Computed values

beta-Li3TaO4 in C2/c, Re substituting for Ta, 1 in 4 by DFT (PBEsol) → net magnetic moment of the simulation cell (spin only) 2 μB
monoclinic LaTaO4 in P21/c, W substituting for Ta, 1 in 4 by r2SCAN meta-GGA → net magnetic moment of the simulation cell (spin only) 1 μB, largest atomic spin magnetic moment 0.675 μB